{"compound": "VCrO3", "space_group": "#155", "system": "+2% biaxial strain in the (0001) plane, other dimensions held", "method": "PBE", "net magnetic moment [μB per atom]": 0.00}